Calculated properties

Crystal & Symmetry & Theory & Result \\
\hline
Ni4 Y3 Zn7 & C2/m & r2SCAN & nearest neighbours (Ni–Zn) 2.42 Å; nearest neighbours (Y–Ni) 2.79 Å \\
Tl2Ag2ThS4 & C2/m & r2SCAN+rVV10 & formation energy -0.97 eV per atom \\